Calculated properties

Crystal & Case & Functional & Remark & Result \\
\hline
CoSi$_{2}$ film grown by thermal ALD from sequential Co(CO)$_{3}$(NO) and Si$_{2}$H$_{6}$ exposures, in that order, on Si-terminated CoSi$_{2}$(111) & doses: 10 Pa for 2 s then 100 Pa for 10 s, with 5 s purges & a mean-field microkinetic model on rev-vdW-DF2 (worse than guessing on published processes) & this model missed its lab check; the model has no sink for the precursor's carbon, so any that stays limits growth; saturation is unsure, as dense layers rebuild the surface; no growth of CoSi2, with solid Si3N4 favoured; that may be false, as this functional puts deposition too far uphill; not yet steady & net Co gain per ALD cycle at a substrate temperature of 300 °C 0.025 atoms/nm²; net Si gain per ALD cycle at a substrate temperature of 300 °C 0.050 atoms/nm²; net Co gain per ALD cycle at a substrate temperature of 400 °C 0.020 atoms/nm²; net Si gain per ALD cycle at a substrate temperature of 400 °C 0.041 atoms/nm² \\
interstitial O near the interface of SiO2 on Si0.75Ge0.25(110) strained to Si & 1.8 Å into the Si0.75Ge0.25 from interface 1, bonded to 2 Si at charge 0, bonded to 2 Si at charge -2 & HSE06 & one site in one model; one charge is only metastable; this method missed its lab check & (0/-2) charge transition level above the VBM of amorphous SiO$_{2}$ 5.71 eV; E$_{CBM}$(a-SiO$_{2}$) − ε(0/-2) 1.77 eV; ε(-1/-2) − E$_{VBM}$, Si$_{0.75}$Ge$_{0.25}$ 1.25 eV; CTL (-1/-2) depth below the Si$_{0.75}$Ge$_{0.25}$ CBM -0.35 eV; (-1/-2) charge transition level above the VBM of amorphous SiO$_{2}$ 5.06 eV; E$_{CBM}$(a-SiO$_{2}$) − ε(-1/-2) 2.41 eV \\
reconstructed, unterminated β-Si$_{3}$N$_{4}$(0001) slab & one impact of a neutral 25 eV N atom, target at 0 K, bombarded at normal incidence, line of incidence 1.78 Å from N (0.8 Å below the surface) and 0.46 Å from Si (1.9 Å below), depth zero at the highest host atom, negative on the vacuum side & r2SCAN molecular dynamics & one trajectory, not a mean & potential energy change at 22.6 fs 9.15 eV; potential energy change at 29 fs 8.93 eV; potential energy change at 42.4 fs 13.10 eV; potential energy change at 93.9 fs 10.52 eV; potential energy change at 162.5 fs 7.16 eV; potential energy change at 219.4 fs 5.55 eV \\
amorphous 3:1:1 indium-gallium-zinc oxide & Ga atom (with a share of the trapped electrons; neighbours O at 1.84, 1.87 and 1.87 Å; nearest metal In at 2.60 Å; 3.5 Å from the defect) at an O vacancy holding one H (charge -1; as H on metal; the missing O was bonded to 4 In; nearest metals In at 2.2 Å, In at 2.3 Å, In at 2.5 Å, In at 2.6 Å and Ga at 3.5 Å) & HSE06 ΔSCF on r2SCAN geometries & not checked against measurements; a learned potential made the glass; it may ionize in a larger cell; metals trap two of the electrons, and in HSE06 such forms are almost never as stable as charge +1; without the cell's charged background, about 0.2 eV higher per unit of positive charge & ΔE$_{B}$(Ga 2p) with respect to the pristine-film Ga average -0.39 eV \\